Calculated properties

PBEsol gives TaOs₂ (space group I4₁/amd, tetragonal) (compare: mixture) a volume V from the PBE functional revised for solids (PBEsol) of 15.11 Å^3/atom and an energy of formation ΔE_f (GGA-PBEsol) of -0.181 eV per atom.
r²SCAN+rVV10 gives NbMoMn₃P₅ (space group Pnma, orthorhombic) a heat of formation of -0.71 eV per atom.
r²SCAN predicts that aluminum phosphate (AlPO₄) (space group Pnma, orthorhombic) has a G of 92 GPa and a Young's modulus E of 225 GPa. Experimentally, AlPO4 (α-quartz type, P3121) has a shear modulus of 33.02 GPa (298 K, Hill average from single-crystal constants, ultrasonic pulse).
r²SCAN predicts that Ti₂SiN₄ (space group P2₁/m, monoclinic) has a net magnetization of 0.00 Bohr magnetons per atom.